When In₆Al₃GaP₁₀ in C2, monoclinic is calculated with HSE, the formation energy is -0.45 eV atom⁻¹.